{"compound": "Ba2HfF8", "space_group": "Pnma", "method": "r²SCAN", "band gap pressure coefficient [meV/GPa]": 28.1, "computed band-gap deformation potential dE_g/d ln V [eV]": -1.49, "computed volume deformation potential of the minimum direct band gap [eV]": -1.55, "B [GPa]": 53.1}